Simulation summary

At the r2SCAN+rVV10 level, Mg3BiSb [P3m1] shows a calculated band gap of 0.43 eV.